Computed values

PET-OMat-S (machine-learned potential) predicts that Ta$_3$Hf$_3$GeSi$_2$ in P-62m has an enthalpy of formation of -0.41 eV per atom.

RPA@r2SCAN gives indium thallium fluoride (InTlF$_6$) in R-3 an enthalpy of formation of -2.25 eV per atom.

WC predicts that Sr$_2$GeO$_2$S$_2$ in C2/m (remark: doubtful: it includes the strain energy of another functional's geometry) has an enthalpy of formation of -1.92 eV per atom.

SCAN+rVV10 gives Pd$_5$Ag$_2$Bi intermetallic in I4/mmm (remark: doubtful: it includes the strain energy of another functional's geometry) an enthalpy of formation of -0.13 eV per atom.

RPA@r2SCAN gives antifluorite Be$_2$Si an enthalpy of formation of 0.24 eV per atom.

HSE06 hybrid DFT predicts that La$_{12}$In$_3$Al intermetallic in P4/mmm has an enthalpy of formation of -0.33 eV per atom.

DFT (PBEsol) gives WZnAl$_2$ intermetallic in Pmm2 an enthalpy of formation of -0.02 eV per atom.

DFT-LDA gives lithium ytterbium silver phosphide (LiYbAg$_2$P$_2$) in P-3m1 (remark: doubtful: differences from other cells or methods may come from unequal k-meshes, smearings or other settings) an enthalpy of formation of -0.69 eV per atom.